Calculated properties

| formula | case | method | remark | result |
|---|---|---|---|---|
| Si(110) with adsorbed H covering the rest of the surface | band of the antisymmetric Si-H stretch of SiH3 bonded to Si (one mode per cell) at the reacting site before the step SiH3* → SiH* + H2(g) (at two bonded surface atoms (Si-SiH3 and Si-H)), 1.3 nm² cell | rev-vdW-DF2 | - | harmonic wavenumber 2131 cm-1 |
| bond scission of adsorbed HCOOH that gives HCOO* and H* on ruthenium (101̄5) | - | RPBE//rev-vdW-DF2 | not checked against measurements | reaction energy with each species adsorbed separately -1.34 eV |
| the reaction SiClF3* → SiF3* + Cl* on Si-terminated IrSi(011) (axes b < a < c) | - | harmonic transition-state theory on optB88-vdW//rev-vdW-DF2 | the same calculation in rev-vdW-DF2 missed its lab check on barriers | log10 of the forward rate constant in s⁻¹ at 200 °C 5.3; log10 of the forward rate constant in s⁻¹ at 300 °C 6.4; log10 of the forward rate constant in s⁻¹ at 400 °C 7.3; log10 of the reverse rate constant in s⁻¹ at 300 °C, per site at unit coverages -5.6; log10 of the reaction probability per gas-surface collision at 300 °C -6.1 |
| otherwise clean Si(001)-2×1, with one C atom just under the site | reaction Cl* + H* → HCl(g) (recombinative desorption) at the two atoms of one dimer (Si-Cl and Si-H), 2.36 nm² cell | rev-vdW-DF2//r2SCAN+rVV10 | r2SCAN+rVV10 missed its lab check on barriers; no saddle was found | activation energy Ea 2.86 eV |
| CNH adsorbate on a Mo/Si-terminated (110) slab of tetragonal MoSi₂ | - | r2SCAN+rVV10//rev-vdW-DF2 | the same calculation in rev-vdW-DF2 missed its lab check | formation energy (gas-phase references: CH₄, NH₃, H₂) 1.83 eV |
| amorphous InGaZnO4 | O atom (bonded to 2 In, 1 Ga and 1 Zn; 3.92 Å from the defect) at interstitial H (charge +1; as a hydroxyl; nearest metals In at 2.4 Å, Zn at 2.5 Å, Zn at 2.6 Å, In at 2.6 Å and Ga at 2.7 Å) | r2SCAN meta-GGA | not checked against measurements; a learned potential made the glass; without the cell's charged background, about 0.2 eV higher per unit of positive charge; with the core hole its sign may differ | initial-state contribution to the O 1s binding energy shift from the average over O atoms in the defect-free film 0.34 eV; initial-state oxygen 1s core-electron binding energy minus that of the same atom without the defect 0.11 eV |
| Na_i in amorphous TiSi₂O₆ | charge +1, Fermi level at mid-gap, mean over cells' lowest sites | r2SCAN+rVV10 on r2SCAN geometries | not checked against measurements; a learned potential made the glass | solution energy relative to bulk Na -3.17 eV; insertion energy relative to an isolated Na atom -4.31 eV |
| AlEt3 adsorbed on bare Ge(100), with buckled dimers (p(2×2)) | coverage 0.78 per nm², reacted: split into AlC4H10 (on Ge) and C2H5 (on Ge), 1 Al-C bond opened | ωB97M-V//r2SCAN+rVV10 | the same calculation in r2SCAN+rVV10 missed its lab check; counts from the monomer, though the vapour can be largely dimers; other products may be lower | adsorption energy of the reacted state relative to the gas-phase molecule (negative if exothermic) -2.44 eV |